First-principles data

[SevenNet-l3i5 (machine-learned potential)] EuBrI (No. 62), neutral I vacancy (V_I), 24-atom supercell, referenced to the pure elements: E_f = 1.68 eV
[r2SCAN+D3(BJ)] CdI2 (No. 166), free-standing 2D crystal, 3-layer stack: average electron effective mass = 0.50 m0
[vdW-DF-cx] Ir2PdNi(11-20) (No. 166), 4.0 Å slab: work function Φ = 4.47 eV
[hybrid DFT (HSE06)] TiV2C2, (11-20)-oriented film, ca. 7 Å thick, in the ordered crystal's own setting, outermost Ti sites occupied by Zr: calculated energy band gap = 0.00 eV
[DFT-PBEsol] YScN2(010) (No. 12), 14.9 Å slab: work function Φ = 2.94 eV
[DFT (LDA)] Sc2CoSi2(010) (No. 12), 7.8 Å slab (remark: doubtful: it includes the strain energy of another functional's geometry): E_surf = 2.39 J m-2
[r2SCAN+D3(BJ)] epsilon-InSe, Sr at the In position (Sr_In) (site 2 of 2), 1 out of 16: substitutional energy = -0.50 eV
[DFT-PBEsol] CsRbHgSn (No. 38), neutral Cs vacancy (V_Cs), calculated in a cell of 32 atoms: average nearest-neighbor outward relaxation at the defect site = -0.081 Å, max. displacement of host atoms = 0.638 Å
[hybrid DFT (HSE06)] Mg4Pd3Au (No. 166), neutral Mg vacancy (V_Mg) (14-fold site), 32-atom supercell, referenced to the pure elements (remark: doubtful: it includes the strain energy of another functional's geometry): E_f = 2.36 eV
[r2SCAN+D3(BJ)] InGa3Al2Te6 (No. 8) (remark: doubtful): average electron effective mass = 0.26 m0
[hybrid DFT (HSE06)] CaNi2SiAs(100) (No. 107), 6.0 Å slab: calculated energy band gap = 0.00 eV
[DFT (r2SCAN)] MgIr2Zn6 (R-3m): V/N = 13.9 A^3/atom
[hybrid DFT (HSE06)] Ca2ZrO4 (Pbam), (010) surface, 4.9 Å film: valence band maximum below the vacuum level = 5.75 eV
[DFT-PBEsol] Zr2Co2Al (No. 71): lowest zone-center optical phonon frequency (negative if imaginary) = 131.8 1/cm
[r2SCAN+SOC] Hf2InN (R3m), (11-20) surface, 8.0 Å film (remark: doubtful: it includes the strain energy of another functional's geometry): E_surf = 1.85 J m-2
[hybrid DFT (HSE06)] Cr3N (P312), neutral Cr-on-N antisite, 24-atom cell, N-rich (remark: doubtful: it includes the strain energy of another functional's geometry): E_f = 4.17 eV
[DFT (r2SCAN)] Ti4CuBi2 (No. 140): electronic density of states near the Fermi level (within about 0.4 eV) = 1.151 states/eV per atom
[hybrid DFT (HSE06)] Ba2LaTaO6 (No. 12), S at the O position (S_O) (4-fold site), dopant: S, 16.7%: calculated largest energy gap near the Fermi level = 4.021 eV, calculated energy separation between the highest filled and lowest empty states = 4.021 eV
[DFT-PBEsol] Ba2TiSnO6 (Fm-3m), N substituting for O, 1 in 24: calculated largest energy gap near the Fermi level = 2.274 eV, calculated energy separation between the highest filled and lowest empty states = 0.000 eV
[DFT (r2SCAN)] Y7Ni2TeSe (No. 44): mean bond length at the Se site for 7-fold coordination = 3.051 Å
[DFT-PBEsol] BaMgS2 (No. 59): bulk elastic modulus = 53 GPa
[DFT (r2SCAN)] La2Pt4InSi3 (P-4m2), neutral In-on-Pt antisite (site 2 of 3), 30-atom cell: electronic density of states near the Fermi level (within about 0.4 eV) = 0.452 states/eV per atom
[r2SCAN-L] Ni2AuInSb (No. 156): electronic density of states near the Fermi level (within about 0.2 eV) = 0.404 states/eV per atom
[MACE-MPA-0 (machine-learned potential)] Ba2CuAu4Sb3 (P-4m2): V/N = 25.9 A^3/atom